First-principles data

SiHCl3 adsorbed on Si-terminated NbSi2(10-12) precovered with 16.9 Nb per nm², 1.53 nm² cell / rev-vdW-DF2 (remark: the surface itself rearranges; the layer rearranges into a lower form than its reference; an adsorbed state may be short-lived; it may split as it lands; the layer is metastable) / d_min(Cl–Nb), adsorbate Cl to surface Nb: 2.64 Å / longest Cl-Si bond length in the adsorbate: 2.11 Å / Si–H bond length in the adsorbate: 1.48 Å